Computed values

- RbNiPdF5 (Amm2, #38): r2SCAN+U volumetric mass density 5.09 g/cm³, formation energy ΔEcp relative to the most competing phases 72 meV/atom
- Ba2Rh9Cd2Zn6 (R-3m, #166): r2SCAN meta-GGA average volume per atom 17.2 Å³ per atom